Calculated properties

compound & system & theory & remark & result \\
\hline
Ba-doped rock-salt MgO (4 Ba replacing Mg in 16 formula units) & single SQS, zero stress, space group P1, pseudocubic axes with a ≤ b ≤ c & DFT (LDA) & the same calculation in r2SCAN+rVV10 missed its lab check; the rock-salt cell is probably only metastable; the rock-salt cell is partly reconstructed & soft-mode frequency (E ∥ b) 88 cm^-1; frequency of the soft mode polarized along c 136 cm^-1; soft-mode dielectric strength normalised to the sum over all polar phonons (E ∥ a) 0.10; relative contribution of the soft mode to the lattice dielectric constant along b 0.09 \\
SrTiO3 with the perovskite structure & (110) film clamped to the lattice of SrIrO3, space group Cc, pseudocubic axes a ≤ b & r2SCAN+rVV10 & this method missed its lab check; the cell is polar, so this may be a frozen ferroelectric's response; its symmetry isn't settled; r2SCAN+rVV10 missed a lab check of how strain shifts anatase's soft mode; omits the quantum motion that keeps real SrTiO3 non-polar & soft-mode frequency (E ∥ b) 39 cm^-1; relative contribution of the soft mode to the lattice dielectric constant along b 0.51 \\